DFT results

formula; space group; system; method; remark; ionization potential [eV]
InGa3N3As; Cm; (010) surface, 7.0 Å film; PBEsol; -; 5.17
InTaO3; C2/m; (110) surface, 12.5 Å film; PBEsol; -; 5.68
InSiTe3; -; neutral Te-site vacancy in a sheet, 30-site supercell; r²SCAN; doubtful; 5.44
orthorhombic RaAg2SiSe4(001) surface; I222; 4.2 Å slab; HSE06; -; 5.98
monoclinic Sn5S8Se2; C2/m; sheet, 1-layer slab; HSE06+D3(BJ); -; 6.76
rhombohedral Mg2Pb3S3Se2(11-20) surface; R-3m; 6.0 Å slab; PBEsol; -; 4.52
trigonal Sr2CN2F2(11-20) surface; P-3m1; 10.0 Å slab; PBEsol; -; 4.04
monoclinic NaSbS2(001) surface; -; 14.2 Å slab; r2SCAN+rVV10+SOC; -; 4.90
MgO2; Pa-3; (110) surface, 5.1 Å film; r2SCAN+D3(BJ)-ATM; -; 4.98
orthorhombic CdHg2STe2(100) surface; Imm2; 11.2 Å slab; rSCAN; -; 5.32
cubic K2NaCrH6(110) surface; Fm-3m; 5.7 Å slab; GAM; -; 4.02
KInSe; Cmcm; (110) surface, 11.8 Å film; TASK; -; 3.81
tetragonal BaMgBiF(100) surface; P4/nmm; 11.6 Å slab; HSE06; -; 3.54
SrCa2O3; P-3m1; (10-10) surface, 12.0 Å film; HSE06; -; 3.46
Al5P4Sb; Cm; (010) surface, 5.9 Å film; HSE12s; -; 5.89
triclinic RbSbF3Br(010) surface; P-1; 6.8 Å slab; HISS; -; 7.16